(01-12) μ-Ta6Fe7 surface, top layer Fe, then Ta, Fe and Ta2Fe2 and, on the other side, top layer Ta, then Fe and Ta2Fe2 by DFT-r2SCAN → mean surface energy 2.98 J/m², mean tensile surface stress averaged over directions 2.5 N/m